Simulation summary

Within r²SCAN, monoclinic Bi4InAlSe8 (#10) is found to have a mean density of states in a window of roughly ±0.4 eV centred on E_F of 0.356 states/eV per atom.
Within AM05, tetragonal HgSrBaGe (#129) is found to have a mean density of states in a window of roughly ±0.4 eV centred on E_F of 0.532 states/eV per atom.
Within HSE06, cubic Ga3Pu (#221) (remark: doubtful: the cells may be in different spin or electronic states, so their differences needn't come from the stated change) is found to have a mean density of states in a window of roughly ±0.4 eV centred on E_F of 0.542 states/eV per atom and a largest single-site spin moment (m_max) of 5.179 μB.
Within r²SCAN, orthorhombic MoWNbTa (#65) is found to have a mean density of states in a window of roughly ±0.4 eV centred on E_F of 0.726 states/eV per atom and an energy difference ΔE with respect to the P4mm ordered configuration of 0.664 meV/atom.
Within r2SCAN+rVV10, monoclinic Nb3WS7Te (#6) ((001) in-plane biaxial strain of +2.4%) is found to have a mean density of states in a window of roughly ±0.4 eV centred on E_F of 0.537 states/eV per atom, a strain-induced change in total energy of 16.47 meV/atom and a ⟨σ_∥⟩ (tension positive) of 5.374 GPa.
Within r2SCAN+D3(BJ), HfTaTeSSe2 (C2/m) (-1.6% biaxial strain in the (010) plane) is found to have a mean density of states in a window of roughly ±0.4 eV centred on E_F of 0.369 states/eV per atom, a strain-induced change in total energy of 3.513 meV/atom and a ⟨σ_∥⟩ (tension positive) of -1.407 GPa.
Ga2CrTeO8 (Cmmm) (+2.4% biaxial strain in the (001) plane) was studied in PBEsol, where its mean density of states in a window of roughly ±0.4 eV centred on E_F equals 0.193 states/eV per atom, its spin polarization around the Fermi energy equals 89.94 %, its largest single-site spin moment (m_max) equals 1.967 μB and its ⟨σ_∥⟩ (tension positive) equals 7.583 GPa.
Within PBEsol, Ti12Cu3Ni (I4/mmm) (+2% uniaxial strain along [110]) is found to have a mean density of states in a window of roughly ±0.4 eV centred on E_F of 1.061 states/eV per atom, a strain-induced change in total energy of 2.076 meV/atom and a σ (uniaxial, tension positive) of 2.096 GPa.
Mn5B2Ga (I4/mcm) (on the lattice of Mn5B2Si) was studied in r²SCAN, where its mean density of states in a window of roughly ±0.4 eV centred on E_F equals 0.490 states/eV per atom, its spin polarization around the Fermi energy equals 25.20 % and its largest single-site spin moment (m_max) equals 2.308 μB.
Within optB88-vdW, trigonal Ni7RuGe4 (#164) is found to have a mean density of states in a window of roughly ±0.4 eV centred on E_F of 0.578 states/eV per atom.
Within optPBE-vdW, hexagonal Mo6BaKSe6 (#174) (fixed KBaMo6Te6 cell) is found to have a mean density of states in a window of roughly ±0.4 eV centred on E_F of 0.408 states/eV per atom.
trigonal Zr2Hf3Se7Te3 (#156) was studied in rev-vdW-DF2, where its mean density of states in a window of roughly ±0.4 eV centred on E_F equals 0.243 states/eV per atom.